Calculated properties

Formula & Case & Functional & Remark & log10 uptake-rate ratio, Cu(111) over HfO$_2$, at 150 °C (lower bound) & log10 uptake-rate ratio, Cu(111) over HfO$_2$, at 250 °C (lower bound) & log10 uptake-rate ratio, Cu(111) over HfO$_2$, at 350 °C (lower bound) & Maximum log10 ratio of uptake rates, Cu(111) over HfO$_2$, at 150 °C (upper bound) & Maximum log10 ratio of uptake rates, Cu(111) over HfO$_2$, at 250 °C (upper bound) & Maximum log10 ratio of uptake rates, Cu(111) over HfO$_2$, at 350 °C (upper bound) \\
\hline
bare Cu(111) surface relative to amorphous HfO$_2$ with 6.7 OH nm⁻² & initial uptake of HfCl4 after the inhibitor bis(dimethylamino)dimethylsilane (100 Pa; a layer with a one-molecule gap in each cell wherever it stays), precursor at 10 Pa & transition-state theory on optB88-vdW//r2SCAN+rVV10 (no better than guessing on published processes) & r2SCAN+rVV10 missed its lab check on sticking probabilities; first steps on ideal surfaces, not a film's selectivity; one patch of a glass that a learned potential made; the limits are for a further step that takes 1 s or no time; this approach missed its lab check on selectivity; uptake on HfO2 may be too high & -8.1 & -9.6 & -10.6 & 0.0 & 0.0 & 0.0 \\